According to rev-vdW-DF2//r2SCAN+rVV10, the reaction O-H* + O-Si(SiCl3)Cl2* → (O)2Si(SiCl3)Cl* + HCl (later ligand exchange; following O-H* + Si2Cl6 → O-Si(SiCl3)Cl2* + HCl; the grafted Si is bonded to one O of the surface; SiCl3 = trichlorosilyl) on amorphous SiO2 with 4.1 OH per nm² (1.45 nm² cell) (remark: r2SCAN+rVV10 missed its lab check on barriers; may be largely strain; one patch of a glass that a learned potential made) has an E_act of 1.60 eV and an Eb,rev referenced to the adsorbed products of 0.93 eV.
At the ωB97M-V//r2SCAN+rVV10 level, the reaction N-H* + B2H6 → N-B2H5* + H2 on non-crystalline Si3N4 with 4.3 surface NH2 and 4.3 surface NH per square nanometer (1.16 nm² of surface per supercell) (remark: r2SCAN+rVV10 missed its lab check on barriers; a higher saddle may lie on the way; its edge-sharing tetrahedra may be unusually reactive; one patch of a glass that a learned potential made; other bonds change too; the saddle may be that of another motion; the slab has a lower form) shows a reaction barrier from the adsorbed state of 2.09 eV and an apparent activation energy relative to the separated reactants of 1.66 eV.
At the RPBE//r2SCAN+rVV10 level, the etch step (*Ge)2(*GeCl)SiCl + HCl(g) → (*Ge)(*GeCl)SiCl2 + *GeH (HCl breaking the Si-Ge back bond; Ge in place of three of the site's Si neighbours) on Cl-terminated Si(100)-(2×1) (one Cl per dimer atom) (simulation box with 1.18 nm² in-plane area) (remark: r2SCAN+rVV10 missed its lab check on barriers; a higher saddle may lie on the way) shows an activation energy Ea with respect to the adsorbed reactant state of 2.29 eV, an ETS (relative to separated reactants) of 2.34 eV, an Ea,rev of 1.32 eV and an effective barrier (largest energy rise from an earlier to a later state along the pathway) of 2.34 eV.
According to ωB97M-V//r2SCAN+rVV10 with a CCSD(T) cluster correction, the etch step (*Ge)2SiF2 + HF(g) + H2O(g) → (*Ge)SiF3 + *GeH + H2O(g) (HF breaking the Si-Ge back bond, with H2O as the proton's relay; once the site has reacted with 1 HF) on Si0.5Ge0.5(100)-(2×1), with one H on each dimer atom (at a site where one Si atom starts bonded to F at 1.60, F at 1.60, Ge at 2.37, Ge at 2.37 Å, 1.22 nm² cell) (remark: r2SCAN+rVV10 missed its lab check on barriers; a higher saddle may lie on the way; one random arrangement of the alloy; the saddle covers only a later part of the step) has an energy barrier from the adsorbed state of 1.35 eV and an ETS relative to the separated reactants of 0.59 eV.
At the RPBE//r2SCAN+rVV10 level, the reaction Cl* + H* → HCl(g) (recombinative desorption) at neighbouring atoms of two dimers in one row (Ge-Cl and Ge-H) on Ge(001)-2×1, otherwise covered with H, at +1.5% in-plane strain (slab model with a 2.64 nm² lateral cell) (remark: r2SCAN+rVV10 missed its lab check on barriers; no saddle was found) shows an E_act of 1.66 eV.
At the HSE06-D3(BJ)//r2SCAN+rVV10 level, the reaction C3H7O* + H* → iPrOH at a full inhibitor layer of isopropanol (bound by iPrOH + OH* → C3H7O* + H2O; 3.6 per nm²) on amorphous Al2O3 surface bearing 7.2 OH groups per nm² (1.11 nm² of surface per supercell) (remark: r2SCAN+rVV10 missed its lab check on layers' densities and losses; one patch of a glass that a learned potential made; the slab has a lower form) shows a ΔE‡ of 0.82 eV, an energy of reaction to the adsorbed products of 0.35 eV, a ΔE_rxn (separated products) of 1.22 eV and a by-product desorption energy of 0.87 eV.